r²SCAN predicts that an O atom (bonded to 2 In and 1 Ga; 3.42 Å from the defect) at an O vacancy (charge 0; the missing O was bonded to 1 In and 2 Ga; nearest metals Ga at 1.7 Å, In at 1.9 Å, Ga at 2.4 Å, In at 3.3 Å and Ga at 3.4 Å) in a-InGaZnO₄ obtained at a quenching rate of 3 K ps⁻¹ (remark: not checked against measurements; a learned potential made the glass; with the core hole its sign may differ) has an O 1s BE shift (initial state only) vs. mean O BE of the defect-free film of -0.31 eV and an initial-state O 1s core-level binding energy shift relative to the same atom in the defect-free structure of 0.00 eV.
r²SCAN gives an O atom (bonded to 2 In and 2 Ga; 3.94 Å from the defect) at interstitial H (charge -1; as H on metal; nearest metals Ga at 1.6 Å, Ga at 2.4 Å, In at 2.4 Å, Zn at 2.5 Å and Zn at 3.2 Å) in amorphous In-Ga-Zn oxide (In:Ga:Zn = 1:1:2) (remark: not checked against measurements; a learned potential made the glass; usually not the lowest form at this charge; without the cell's charged background, about 0.2 eV higher per unit of positive charge; with the core hole its sign may differ) an O 1s BE shift (initial state only) vs. mean O BE of the defect-free film of 0.44 eV and an initial-state O 1s core-level binding energy shift relative to the same atom in the defect-free structure of -0.09 eV.
r²SCAN predicts that an O atom (bonded to 4 In; to 3 In without the defect; 3.76 Å from the defect) at an O vacancy holding one H (charge +1; as H on metal; the missing O was bonded to 4 In; nearest metals In at 2.2 Å, In at 2.2 Å, In at 2.3 Å, In at 2.3 Å and In at 3.4 Å) in amorphous In-Ga-Zn-O (In:Ga:Zn = 10:1:1) (remark: not checked against measurements; a learned potential made the glass; without the cell's charged background, about 0.2 eV higher per unit of positive charge; with the core hole its sign may differ) has an O 1s BE shift (initial state only) vs. mean O BE of the defect-free film of -0.04 eV and an initial-state O 1s core-level binding energy shift relative to the same atom in the defect-free structure of 0.08 eV.
r²SCAN gives an O atom (bonded to 3 In and 1 Ga; 2.86 Å from the defect) at an O vacancy holding one H (charge -1; as H on metal; the missing O was bonded to 3 In and 1 Ga; nearest metals In at 1.6 Å, In at 1.7 Å, In at 2.5 Å, In at 3.3 Å and In at 3.4 Å) in amorphous In-Ga-Zn-O (In:Ga:Zn = 4:1:1) (remark: not checked against measurements; a learned potential made the glass; it may ionize in a larger cell; metals trap two of the electrons, and in HSE06 such forms are almost never as stable as charge +1; without the cell's charged background, about 0.2 eV higher per unit of positive charge; with the core hole its sign may differ) an O 1s BE shift (initial state only) vs. mean O BE of the defect-free film of -0.25 eV and an initial-state O 1s core-level binding energy shift relative to the same atom in the defect-free structure of -0.23 eV.